Computed values

At the RPBE level, interstitial O in the coincidence interface of θ-CuAl2(001), terminated by Al, with WC-type TaN(0001), terminated by N (solute coverage 1 atom per 1.08 nm², 3:15 coincidence cell, 15° rotation, TaN strained 0.1% and -3.7%) (remark: not checked against measurements; an idealized interface, with no sites tried inside the TaN) shows an E_seg,min (bulk interstitial reference in CuAl2, negative = bound) of -0.77 eV.